Computed values

## bare W(110) surface relative to amorphous SiO2 with 4.1 OH nm⁻², initial uptake of tris(dimethylamino)silane after the inhibitor aniline (100 Pa; a layer with a one-molecule gap in each cell wherever it stays), at 10 Pa precursor
transition-state theory on r2SCAN+rVV10 (no better than guessing on published processes) results
remark: this method missed its lab check on sticking probabilities; first steps on ideal surfaces, not a film's selectivity; one patch of a glass that a learned potential made; the slab has a lower form; this approach missed its lab check on selectivity; uptake on W(110) is rough
log10(R_W(110)/R_SiO2) for uptake at 150 °C: 1.7
log10(R_W(110)/R_SiO2) for uptake at 250 °C: 2.8
log10(R_W(110)/R_SiO2) for uptake at 350 °C: 3.5